First-principles data

TPSS run on Cd3Hg2Se5 (R3m) (remark: doubtful: it includes the strain energy of another functional's geometry) finished: energy of formation = -0.4 eV per atom
PET-OMat-S (machine-learned potential) run on Ti₅Ir (P4/mmm) finished: energy of formation = -0.3 eV per atom
r2SCAN+rVV10 run on In₂GaAlSb₂P₂ (P1) (remark: doubtful: it includes the strain energy of another functional's geometry) finished: energy of formation = -0.3 eV per atom
WC run on Cs₂K₂BeBi₂ (R3m) finished: energy of formation = -0.3 eV per atom
PET-OMAD-S (machine-learned potential) run on Sc₃CPb (Pm3̄m) finished: energy of formation = -0.8 eV per atom
DFT-HSE06 run on SrLaPd2 (P4/mmm) (remark: doubtful: it includes the strain energy of another functional's geometry) finished: energy of formation = -0.8 eV per atom
r2SCAN+SOC run on TiTa₂W₃ (P4/mmm) finished: energy of formation = 0.0 eV per atom
MS0 run on RbKCl₂F₂ (Cmcm) finished: energy of formation = -1.9 eV per atom
MS-PBEl run on Ag2Ni2AsP (P4mm) (remark: doubtful: it includes the strain energy of another functional's geometry) finished: energy of formation = -0.1 eV per atom
rev-vdW-DF2 run on Ca3GaN3 (P4/mmm) finished: energy of formation = -0.9 eV per atom
r2SCAN+D3(BJ) run on LaCuAs (P6₃/mmc) finished: energy of formation = -1.1 eV per atom
SCAN+rVV10 run on delafossite YCuO₂ (R3̄m) finished: energy of formation = -2.7 eV per atom
PET-MAD-S 1.6 (machine-learned potential) run on BaMgPt₂Al (I4̄m2) finished: energy of formation = -0.9 eV per atom
MS2 run on Ti₆Si₂P (P6̄2m) (remark: doubtful: it includes the strain energy of another functional's geometry) finished: energy of formation = -0.8 eV per atom
PET-MAD-S 1.6 (machine-learned potential) run on RbPCl₆ (C2/m) finished: energy of formation = -1.1 eV per atom
DFT-HSE06 run on TiNi₂Al₃ (P3̄m1) finished: energy of formation = -0.5 eV per atom